Calculated properties

Within HSE06-D3(BJ)//r2SCAN+rVV10 with a CCSD(T) cluster correction, the etch step (*NH)SiF(CH3)2 + HF(g) → *NH2 + SiF2(CH3)2(g) (HF breaking the last Si-N back bond) on α-cristobalite SiO₂ cut along the (101) plane and hydroxylated to 4.9 Q³ Si–OH groups per nm² (1.63 nm² cell) (remark: r2SCAN+rVV10 missed its lab check on barriers) is found to have an activation barrier (from the adsorbed state) of 0.73 eV, a transition-state energy (relative to the separated reactants) of 0.44 eV and a reverse barrier (from the adsorbed products) of 1.40 eV.